Calculated properties

When layered hexagonal GaN co-doped with 12.5 cat% Mg and 12.5 cat% Ti, held flat (cell and ions relaxed to zero stress, single Ga36Mg6Ti6N48 SQS cell) is calculated with r2SCAN (remark: not checked against measurements), the ΔE vs. wurtzite (B4) is 301.9 meV per formula unit.
When an O atom (bonded to 3 Ga at 1.88 to 1.98 Å) in amorphous In-Ga-Zn-O (In:Ga:Zn = 2:2:1) (non-defective cell, melt-quench realization 2) is calculated with r2SCAN with semicore states (remark: such values missed their lab check; a learned potential made the glass), the ¹⁷O NMR quadrupolar coupling parameter C_Q is 4.71 MHz.
We ran PBEsol on r2SCAN geometries on nickel incorporated on the nitrogen sublattice in titanium(III) nitride (Fm-3m, no. 225) (remark: not checked against measurements) and found that its solution energy of Ni relative to bulk Ni and N2 is 5.38 eV.
When an isolated neutral Co–Pb atom pair (lowest-energy state found, μ > 0 for Pb(δ+) polarity) is calculated with scalar-relativistic r2SCAN, the net electric dipole at a pair distance of 0.8 Å is -0.58 D, the net electric dipole at a pair distance of 0.9 Å is 0.63 D, the net electric dipole at a pair distance of 1 Å is 0.84 D, the net electric dipole at a pair distance of 1.1 Å is -0.15 D, the net electric dipole at a pair distance of 1.2 Å is -0.56 D and the net electric dipole at a pair distance of 1.3 Å is -0.26 D.